At the r²SCAN level, a Zn atom (bonded to 5 O; to 4 O without the defect; 3.47 Å from the defect) at interstitial H (charge -1; as H on metal; nearest metals Ga at 1.7 Å, Zn at 1.8 Å, Ga at 2.9 Å, Zn at 2.9 Å and Ga at 3.2 Å) in amorphous form of InGaZnO4 (remark: not checked against measurements; a learned potential made the glass; usually not the lowest form at this charge; without the cell's charged background, about 0.2 eV higher per unit of positive charge; with the core hole its sign may differ) shows an initial-state chemical shift of the Zn 1s binding energy from its mean in the defect-free film of 0.06 eV and a defect-induced initial-state shift in the Zn 1s binding energy of the same atom of -0.39 eV.